## polar Pca2₁ Hf0.5Zr0.5O2 containing Ca on 3.12% of cation sites together with compensating O-site vacancies on 1.56% of O sites, (001)-oriented film at 0% epitaxial strain, biaxial, one Zr16Hf15CaO63 special quasirandom structure, uniform switching through the Pbcm phase, oxygen ions passing through the cation planes
PBEsol results
remark: not checked against measurements
transition-state energy for polarization switching, relative to the initial polar state: 154.6 meV per formula unit
energy of the switched state relative to the initial state, with the dopant sites unchanged: 0.7 meV per formula unit
Psp (half the switching charge along c): 65.7 μC/cm2